At the r2SCAN+rVV10 level, the band of the O-H stretch of hydrogen-bonded OH bonded to Si (the highest in wavenumber of 3 such; one mode per cell) at the reacting site after the step O-H* + Si(nPr)(OMe)3 → O-Si(OMe)3* + C3H8 on hydroxylated α-cristobalite SiO2(101) (single silanols, 4.9 OH/nm²) (simulation cell of 1.6 nm²) (remark: the product may have lower forms) shows a ⟨d⟩ of the stretching bonds of 0.972 Å, a Cartesian IFC between the bonded atoms in the bond direction of 45.3 eV/Å² and a dHB(H···O) of 2.15 Å.